DFT results

[r2SCAN] monoclinic HfO2, niobium atom occupying a hafnium lattice site neighboring an indium atom occupying a hafnium lattice site, net spin moment: 0 μB for charge 0, 1 μB for charge -1 (remark: the host also self-traps holes; such barriers missed their lab check, and real ones can be far lower): hole capture barrier E_b (classical, CCD, initial charge state q = -1) = 2.12 eV, non-radiative hole-capture barrier by Marcus theory, starting from charge state -1 = 1.94 eV
[HISS] beta-Ga2O3, phosphorus atom occupying an oxygen lattice site, at the O site with 3 Ga neighbors (average distance 1.91 Å), spin moment 1 μB in the 0 charge state and 0 μB in the -1 charge state (remark: one charge is never the lowest (negative U); such barriers missed their lab check, and real ones can be far lower): classical electron capture barrier at charge 0 from the configuration coordinate diagram = 0.10 eV, Marcus electron-capture barrier, q = 0 = 0.09 eV